Calculations on SiHCl3 on the 2×1 reconstructed Si(100) surface terminated by one H per dimer atom (undissociated, 0.85 molecules/nm²) with rev-vdW-DF2//r2SCAN+rVV10 (remark: not checked against measurements) yield an Ead (negative values indicate attraction to the surface) of -0.30 eV.
Calculations on atomic N adsorbed on θ-TaN(0001), with a full layer of NH in the places of the next N (coverage 1.12 per nm²) with RPBE (remark: not checked against measurements; an idealized termination; a bond of the surface opens) yield an Ead (negative values indicate attraction to the surface) of -3.38 eV and an adsorption energy E_ads, with ½ E(N2) as the adsorbate reference of 1.69 eV.
Calculations on N2O adsorbate on the clean (110) surface of molybdenum (undissociated, 0.89 molecules/nm²) with r2SCAN+rVV10 (remark: this method missed its lab check; a lower site may have been missed; at best metastable, as a reacted form is lower in r2SCAN+rVV10) yield an Ead (negative values indicate attraction to the surface) of -2.88 eV.
Calculations on aniline adsorbed on TiN(111), with a full layer of NH in the places of the next N (undissociated, 1.08 molecules/nm²) with rev-vdW-DF2 (remark: not checked against measurements; an idealized termination) yield an Ead (negative values indicate attraction to the surface) of -0.50 eV.
With CCSD(T)-corrected RPA+rSE//r2SCAN+rVV10, we obtain for acetylacetone (enol) adsorbed on bare α-quartz SiO2(0001), closed by siloxane bridges (undissociated, 0.70 molecules/nm²) (remark: not checked against measurements) an Ead (negative values indicate attraction to the surface) of -0.44 eV.
Calculations on bare m-HfO2(-111) with adsorbed CF4 (undissociated, 0.76 molecules/nm²) with RPBE-D3//r2SCAN+rVV10 (remark: not checked against measurements) yield an Ead (negative values indicate attraction to the surface) of -0.12 eV.
Calculations on AlCl3/γ-TiAl(110) (Al-terminated) with RPBE//rev-vdW-DF2 (remark: the same calculation in rev-vdW-DF2 missed its lab check) yield an adsorption energy, with more negative values meaning stronger binding of -1.22 eV and a formation energy with Al(s), HCl(g) and H2(g) as reference states of -4.11 eV.
With r2SCAN+rVV10, we obtain for iPrOH adsorbed on Ru(0001), with a quarter layer of O in hcp hollows (2×2) (undissociated, 0.99 molecules/nm²) (remark: not checked against measurements) an Ead (negative values indicate attraction to the surface) of -1.32 eV.
With HSE06-D3//r2SCAN+rVV10, we obtain for aniline adsorbed on hydroxylated hexagonal La2O3(0001), with 10.0 OH per nm² (undissociated, 0.83 molecules/nm²) (remark: not checked against measurements; one of several forms of this termination; the surface is metastable, as it has a lower form; a bond of the surface opens) an Ead (negative values indicate attraction to the surface) of -1.30 eV.
Calculations on CO adsorbate on a clean RuAl(110) substrate (undissociated, 1.00 molecules/nm²) with rev-vdW-DF2 (remark: the same calculation in r2SCAN+rVV10 missed its lab check) yield an Ead (negative values indicate attraction to the surface) of -2.26 eV.
With rev-vdW-DF2//r2SCAN+rVV10, we obtain for acetic acid adsorbed on bare β-Si3N4(0001) (undissociated, 0.67 molecules/nm²) (remark: not checked against measurements; the surface is metastable, as it has a lower form; at best metastable, as a reacted form is lower in r2SCAN+rVV10) an Ead (negative values indicate attraction to the surface) of -2.59 eV.
With HSE06-D3//r2SCAN+rVV10, we obtain for CF4 on suspended monolayer hexagonal BN (undissociated, 0.74 molecules/nm²) (remark: not checked against measurements) an Ead (negative values indicate attraction to the surface) of -0.13 eV.
Calculations on CF4 adsorbed on bare α-Al2O3(0001) (coverage 0.73 per nm², intact) with HSE06-D3//r2SCAN+rVV10 (remark: not checked against measurements) yield an Ead (negative values indicate attraction to the surface) of -0.34 eV.
With RPBE//rev-vdW-DF2, we obtain for Mo(C6H6)2 surface species on a Mo3Si(110) slab with silicon termination (remark: the same calculation in rev-vdW-DF2 missed its lab check) an adsorption energy, with more negative values meaning stronger binding of -0.03 eV and a formation energy with Mo(s), CH4(g) and H2(g) as reference states of 15.82 eV.
Calculations on B2H6 on an initially clean TiO2(101) surface, anatase polymorph (undissociated, 0.86 molecules/nm²) with ωB97M-V//r2SCAN+rVV10 (remark: not checked against measurements) yield an Ead (negative values indicate attraction to the surface) of -0.48 eV.
With ωB97M-V//r2SCAN+rVV10, we obtain for hexafluoroacetylacetone (enol) adsorbed on bare α-MoO3(010) (undissociated, 0.77 molecules/nm²) (remark: not checked against measurements) an Ead (negative values indicate attraction to the surface) of -0.46 eV.
Calculations on AlF2I surface species on an Al3Ta(110) slab with aluminum termination with optB88-vdW//rev-vdW-DF2 (remark: the same calculation in rev-vdW-DF2 missed its lab check) yield an adsorption energy, with more negative values meaning stronger binding of -2.54 eV and a formation energy referenced to solid Al and gas-phase HF, HI and H2 of -6.22 eV.
With HSE06-D3//r2SCAN+rVV10, we obtain for pyridine adsorbed on hydroxylated wurtzite ZnO(10-10), with 3.0 terminal OH, 3.0 bridging OH and 3.0 H2O per nm² (undissociated, 0.75 molecules/nm²) (remark: not checked against measurements) an Ead (negative values indicate attraction to the surface) of -0.65 eV.
With r2SCAN+rVV10//rev-vdW-DF2, we obtain for CH2NH adsorbed on the (110) facet of tetragonal-phase MoSi2 terminated by molybdenum and silicon (remark: the same calculation in rev-vdW-DF2 missed its lab check) an adsorption energy, with more negative values meaning stronger binding of -2.39 eV and a formation energy relative to CH4(g), NH3(g) and H2(g) of 0.30 eV.
Calculations on atomic O adsorbed on GaN(0001), with three Cl for every four top Ga atoms (coverage of 0.95 × 10¹⁴ cm⁻²) with ωB97M-V//r2SCAN+rVV10 (remark: not checked against measurements; the slab has an unscreened polarization field; a bond of the surface opens) yield an Ead (negative values indicate attraction to the surface) of -2.41 eV and an adsorption energy E_ads, with ½ E(O2) as the adsorbate reference of 0.27 eV.
Calculations on adsorbed H atom on the bare (100) surface of ZrN (coverage of 0.73 × 10¹⁴ cm⁻²) with RPBE (remark: the same calculation in r2SCAN+rVV10 missed its lab check; the program warned about an electronic state) yield an Ead (negative values indicate attraction to the surface) of -2.36 eV and an adsorption energy E_ads, with ½ E(H2) as the adsorbate reference of -0.07 eV.
With r2SCAN+rVV10, we obtain for B2H6 adsorbed on bare MgO(100) (coverage 0.71 per nm², intact) (remark: not checked against measurements; at best metastable, as a reacted form is lower in r2SCAN+rVV10) an Ead (negative values indicate attraction to the surface) of -0.33 eV.
With r2SCAN+rVV10, we obtain for SF6 adsorbate on the clean (0001) surface of cobalt (undissociated, 1.19 molecules/nm²) (remark: this method missed its lab check; at best metastable, as a reacted form is lower in r2SCAN+rVV10) an Ead (negative values indicate attraction to the surface) of -0.28 eV.
Calculations on Al/Ir-terminated IrAl(110) with adsorbed CO2 with rev-vdW-DF2 (remark: this method missed its lab check) yield an adsorption energy, with more negative values meaning stronger binding of -0.51 eV and a formation energy relative to H2O(g), CH4(g) and H2(g) of 1.48 eV.
With rev-vdW-DF2, we obtain for Ti(OMe)4 adsorbed on bare Ir(111) (undissociated, 0.98 molecules/nm²) (remark: the same calculation in r2SCAN+rVV10 missed its lab check; counts from the monomer, though the vapour can be largely dimers) an Ead (negative values indicate attraction to the surface) of -1.98 eV.
Calculations on SiMe3(NMe2) adsorbed on a free monolayer of MoS2 (undissociated, 0.72 molecules/nm²) with RPA@PBEsol//r2SCAN+rVV10 (remark: not checked against measurements) yield an Ead (negative values indicate attraction to the surface) of -0.41 eV.
Calculations on GeF4 adsorbed on bare Cu(111) (coverage 1.14 per nm², intact) with rev-vdW-DF2 (remark: the same calculation in r2SCAN+rVV10 missed its lab check; at best metastable, as a reacted form is lower in r2SCAN+rVV10) yield an Ead (negative values indicate attraction to the surface) of -0.88 eV.
Calculations on BuPO3H2 adsorbed on amorphous Si2N2O with 1.7 NH2, 3.4 OH and 3.4 NH per nm² (coverage 0.85 per nm², intact) with r2SCAN+rVV10 (remark: not checked against measurements; one small patch, and a learned potential made the glass; the surface is metastable, as it has a lower form) yield an Ead (negative values indicate attraction to the surface) of -1.61 eV.
With ωB97M-V//r2SCAN+rVV10, we obtain for 3-hexyne adsorbed on diamond(100)-(2×1), with one H on each dimer atom (coverage 0.99 per nm², intact) (remark: not checked against measurements) an Ead (negative values indicate attraction to the surface) of -0.62 eV.
With rev-vdW-DF2//r2SCAN+rVV10, we obtain for HfCl4 adsorbed on Ge(110), with one H on each top Ge atom (coverage 0.74 per nm², intact) (remark: not checked against measurements) an Ead (negative values indicate attraction to the surface) of -0.35 eV.
Calculations on AlH3(NMe3) adsorbed on bare C54-TiSi2(001) (undissociated, 0.64 molecules/nm²) with r2SCAN+rVV10 (remark: not checked against measurements; the thin slab distorts; the surface is metastable, as it has a lower form) yield an Ead (negative values indicate attraction to the surface) of -2.32 eV.
With r2SCAN+rVV10, we obtain for atomic F adsorbed on GaAs(100)-(2×2), ending in As-S pairs (coverage of 0.78 × 10¹⁴ cm⁻²) (remark: not checked against measurements; a bond of the surface opens) an Ead (negative values indicate attraction to the surface) of -3.25 eV and an adsorption energy E_ads, with ½ E(F2) as the adsorbate reference of -2.38 eV.